DFT results

r²SCAN gives an O atom (bonded to 2 In and 2 Zn; 3.08 Å from the defect) at an O vacancy (charge 0; the missing O was bonded to 2 In and 1 Zn; nearest metals In at 1.7 Å, Zn at 1.7 Å, In at 1.8 Å, Zn at 3.4 Å and Zn at 3.5 Å) in amorphous In-Zn oxide (In:Zn = 1:1) (remark: such values missed their lab check; a learned potential made the glass) a C_Q (e²qQ/h) of ¹⁷O of -2.61 MHz and a quadrupole asymmetry parameter η of 0.45.
r²SCAN predicts that an O atom (bonded to 1 Ga and 3 Zn; 3.85 Å from the defect) at an O vacancy holding two H (charge +2; as one H on metal and a hydroxyl; the missing O was bonded to 2 In and 1 Ga; nearest metals Ga at 1.7 Å, In at 2.0 Å, In at 2.4 Å, Ga at 3.3 Å and Zn at 3.8 Å) in amorphous InGaZnO4 of low density (4.75 g/cm³) (remark: such values missed their lab check; a learned potential made the glass) has a C_Q (e²qQ/h) of ¹⁷O of -3.18 MHz and a quadrupole asymmetry parameter η of 0.20.
r²SCAN predicts that an O atom (bonded to 1 In and 2 Ga; 3.64 Å from the defect) (the lower in coupling of 2 such) at interstitial H (charge -1; as a hydroxyl; nearest metals Ga at 2.5 Å, Ga at 2.6 Å, Zn at 2.6 Å, In at 2.8 Å and Ga at 2.8 Å) in a-InGaZnO (In:Ga:Zn = 1:2:1) (remark: such values missed their lab check; a learned potential made the glass; it may ionize in a larger cell; metals trap two of the electrons, and in HSE06 such forms are almost never as stable as charge +1; the sign means little, as η is near 1) has a C_Q (e²qQ/h) of ¹⁷O of 3.49 MHz and a quadrupole asymmetry parameter η of 0.94.
LAK on r2SCAN geometries gives an O atom (bonded to 3 In at 2.02 to 2.17 Å) in amorphous In<sub>2</sub>O<sub>3</sub> (defect-free, quenched sample 2) (remark: such values missed their lab check; a learned potential made the glass; the sign means little, as η is near 1) a C_Q (e²qQ/h) of ¹⁷O of -3.86 MHz.